DFT results

## sodium titanium chloride Na2TiCl4 (#55)
DFT-HSE06 results
calculated E_gap: 2.95 eV